V3CuO8 (space group #2) was studied in r²SCAN, where its minimum vanadium–oxygen bond distance d_min equals 1.65 Å and its minimum copper–oxygen bond distance d_min equals 1.91 Å. RhBr3 (space group #12) was studied in r²SCAN+rVV10, where its minimum rhodium–bromine bond distance d_min equals 2.48 Å. Within r²SCAN+U, cobaltkieserite (CoSO4·H2O) is found to have a minimum hydrogen–oxygen bond distance d_min of 0.99 Å, a minimum sulfur–oxygen bond distance d_min of 1.47 Å and a minimum cobalt–oxygen bond distance d_min of 2.06 Å. Within r²SCAN, TaSr2O3N (space group #63) is found to have a minimum tantalum–nitrogen bond distance d_min of 1.96 Å, a minimum tantalum–oxygen bond distance d_min of 2.02 Å and a minimum strontium–oxygen bond distance d_min of 2.45 Å. Within r²SCAN+rVV10, Ag2Sn3Te4 (space group C2/m) is found to have a minimum silver–tellurium bond distance d_min of 2.84 Å and a minimum tin–tellurium bond distance d_min of 2.99 Å. Within r²SCAN+rVV10, Cu3MgO6H6Cl2 (space group #164) is found to have a minimum oxygen–hydrogen bond distance d_min of 0.97 Å, a minimum copper–oxygen bond distance d_min of 1.97 Å, a minimum magnesium–oxygen bond distance d_min of 2.09 Å and a minimum hydrogen–chlorine bond distance d_min of 2.26 Å. Within r²SCAN, NaGeTaO5 (space group #15) is found to have a minimum germanium–oxygen bond distance d_min of 1.75 Å, a minimum tantalum–oxygen bond distance d_min of 1.95 Å and a minimum sodium–oxygen bond distance d_min of 2.32 Å. Within r²SCAN, MoGdO5 (space group #14) is found to have a shortest O–O distance of 1.50 Å, a minimum molybdenum–oxygen bond distance d_min of 1.73 Å and a minimum gadolinium–oxygen bond distance d_min of 2.28 Å. Nd2TiO5 (space group Pnma) was studied in r²SCAN, where its minimum titanium–oxygen bond distance d_min equals 1.77 Å and its minimum neodymium–oxygen bond distance d_min equals 2.36 Å. Within r²SCAN+rVV10, Sn2Bi2Te5 (space group #164) is found to have a minimum bismuth–tellurium bond distance d_min of 3.06 Å and a minimum tin–tellurium bond distance d_min of 3.14 Å. ZrLi2N2 (space group #164) was studied in r²SCAN, where its minimum lithium–nitrogen bond distance d_min equals 2.09 Å and its minimum zirconium–nitrogen bond distance d_min equals 2.25 Å. Tl3BO3 (space group #176) was studied in r²SCAN, where its minimum boron–oxygen bond distance d_min equals 1.38 Å and its minimum thallium–oxygen bond distance d_min equals 2.46 Å.